{"compound": "Rb₂O₂ (rubidium peroxide)", "space_group": "Immm, #71", "system": "start: HSE06", "method": "GW (G0W0@HSE06)", "calculated E_g [eV]": 5.0}